Computed values

LC-ωPBE-D3(BJ)/SMD//B3LYP-D4 predicts that the aqueous oxidation of the Si-Si bond of Si(OH)3-Si(OH)3 (a cluster model of silicon) by HO2⁻ (3 further explicit waters, etchant at 1 mol/L, multistep oxidation) (remark: this method missed its lab check) has a Gibbs free energy of association of the separated reactants into the reactant complex at 25 °C of -9.2 kJ/mol, a relative Gibbs energy of TS1 (Si-O bond forming and H transfer, 25 °C, separated reactants taken as zero) of 12.2 kJ/mol, a G(intermediate) − G(separated reactants) with the bond still intact at 25 °C of -0.3 kJ/mol, a Gibbs free energy of TS2 (Si–O bond formation, Si–Si and O–O bond cleavage, 2 H transfers) relative to the separated reactants at 25 °C of 34.5 kJ/mol and a free energy of the product complex with respect to the isolated reactants at 25 °C of -608.5 kJ/mol.